transition-state theory on r²SCAN+rVV10 predicts that the reaction [CH3O3S]* + HfCp(NMe2)3 → NMe2* + [CH3O3S]Hf(C5H5)(NMe2)2* (HfCp(NMe2)3 = (cyclopentadienyl)tris(dimethylamido)hafnium) at a full inhibitor layer of methanesulfonic acid (bound by MeSO3H → CH3SO3* + ½ H2; 5.7 per nm²) on clean Ru(0001) (in-plane cell area 1.57 nm², pressure of the gas 10 Pa) (remark: not checked against measurements; from a constrained structure, not a true saddle; with estimated vibrations) has a log10(A / s⁻¹) for the reaction from the adsorbed state at 250 °C of 8.4 and a common logarithm of the forward reaction rate coefficient (per second, from the adsorbed state) at 250 °C of -54.2.
transition-state theory on r²SCAN+rVV10 gives the reaction O-[C3H9Si]* + MoO2Cl2 → O-MoOCl2(O[C3H9Si])* at a full inhibitor layer of hexamethyldisilazane (bound by SiMe3(NHSiMe3) + H* → SiC3H9* + SiC3H11N; 2.8 per nm²) on non-crystalline SiO2 with 4.1 surface OH groups per square nanometer (in-plane cell area 1.45 nm², pressure of the gas 10 Pa) (remark: not checked against measurements; one patch of a glass that a learned potential made; the slab has a lower form; with estimated vibrations) a log10(A / s⁻¹) for the reaction from the adsorbed state at 400 °C of 11.4 and a common logarithm of the forward reaction rate coefficient (per second, from the adsorbed state) at 400 °C of 1.3.
transition-state theory on r²SCAN+rVV10 gives the reaction [C5H9O2]* + MoO2Cl2 → Cl* + [C5H9O2]MoO2Cl at a full inhibitor layer of pivalic acid (bound by tBuCOOH + NH2* → C5H9O2* + NH3; 3.4 per nm²), less one molecule per cell, on a-Si3N4 with an areal density of 4.3 per nm² for NH2 and 4.3 per nm² for NH (in-plane cell area 1.16 nm², pressure of the gas 10 Pa) (remark: not checked against measurements; from a constrained structure, not a true saddle; its edge-sharing tetrahedra may be unusually reactive; one patch of a glass that a learned potential made; the slab has a lower form; with estimated vibrations) a log10(A / s⁻¹) for the reaction from the adsorbed state at 400 °C of 13.2 and a common logarithm of the forward reaction rate coefficient (per second, from the adsorbed state) at 400 °C of 2.0.
transition-state theory on r²SCAN+rVV10 gives the reaction Ru(EtCp)2 → Ru(EtCp)* + EtCp* (Ru(EtCp)2 = bis(ethylcyclopentadienyl)ruthenium) on bare W(110) (1.13 nm² cell, gas at 10 Pa) (remark: this method missed its lab check on sticking probabilities; a higher saddle may lie on the way; crowded by its periodic images; the adsorbed molecule has a nearly broken bond; with estimated vibrations) a log10(A / s⁻¹) for the reaction from the adsorbed state at 250 °C of 13.3 and a common logarithm of the forward reaction rate coefficient (per second, from the adsorbed state) at 250 °C of 4.5.
transition-state theory on r²SCAN+rVV10 gives the reaction O-[C5H13O2Si]* + Hf(NMe2)4 → O-Hf(NMe2)3* + [C5H13O2Si]NMe2* (Hf(NMe2)4 = tetrakis(dimethylamido)hafnium) at a full inhibitor layer of trimethoxy(propyl)silane (bound by Si(nPr)(OMe)3 + H* → SiC5H13O2* + CH4O; 2.5 per nm²), less one molecule per cell, on non-crystalline HfO2 with 6.7 surface OH groups per square nanometer (in-plane cell area 1.19 nm², pressure of the gas 10 Pa) (remark: not checked against measurements; from a constrained structure, not a true saddle; one patch of a glass that a learned potential made; the true top may be higher; with estimated vibrations) a log10(A / s⁻¹) for the reaction from the adsorbed state at 250 °C of 7.5 and a common logarithm of the forward reaction rate coefficient (per second, from the adsorbed state) at 250 °C of -7.4.
transition-state theory on r²SCAN+rVV10 gives the reaction Ru(tmm)(CO)3 → Ru(tmm)(CO)2* + CO* (Ru(tmm)(CO)3 = tricarbonyl(trimethylenemethane)ruthenium) at a full inhibitor layer of methanethiol (bound by MeSH → CH3S* + ½ H2; 6.1 per nm²), less one molecule per cell, on clean Cu(111) (in-plane cell area 1.48 nm², pressure of the gas 10 Pa) (remark: not checked against measurements; a spectator ligand has slipped on or left its metal; an unconfirmed saddle; the inhibitors move aside, over an unknown barrier; the top may be a constrained point on the way into the layer; with estimated vibrations) a log10(A / s⁻¹) for the reaction from the adsorbed state at 250 °C of 13.0 and a common logarithm of the forward reaction rate coefficient (per second, from the adsorbed state) at 250 °C of -2.1.
transition-state theory on r²SCAN+rVV10 gives the reaction Ru(EtCp)(dmpd) → Ru(dmpd)* + EtCp* (Ru(EtCp)(dmpd) = (2,4-dimethylpentadienyl)(ethylcyclopentadienyl)ruthenium) at a full inhibitor layer of acetic acid (bound by AcOH → C2H3O2* + ½ H2; 5.6 per nm²) on bare TiN(100) slab (in-plane cell area 1.78 nm², pressure of the gas 10 Pa) (remark: not checked against measurements; a surface atom is drawn up, over an unknown barrier; from a constrained structure, not a true saddle; its electronic state is in doubt; with estimated vibrations) a log10(A / s⁻¹) for the reaction from the adsorbed state at 250 °C of 13.9 and a common logarithm of the forward reaction rate coefficient (per second, from the adsorbed state) at 250 °C of -50.2.
transition-state theory on r²SCAN+rVV10 predicts that the reaction Mo(cht)(CO)2* + H2 → Mo(cht)(CO)(H2)* + CO on amorphous Al2O3 with 7.2 OH per nm², carrying the product of Mo(cht)(CO)3 → Mo(cht)(CO)2* + CO (in-plane cell area 1.11 nm², pressure of the gas 10 Pa) (remark: not checked against measurements; one patch of a glass that a learned potential made; the ligand could probably leave far faster unaided; the slab has a lower form) has a log10(A / s⁻¹) for the reaction from the adsorbed state at 250 °C of 13.7 and a common logarithm of the forward reaction rate coefficient (per second, from the adsorbed state) at 250 °C of -4.5.